Simulation summary

alpha-Ga2O3, Ar interstitial | r2SCAN | nearest-neighbour Ar–Ga distance, charge state +3 2.24 Å | nearest-neighbour Ar–Ga distance, charge state +2 2.23 Å | nearest-neighbour Ar–O distance, charge state 0 2.28 Å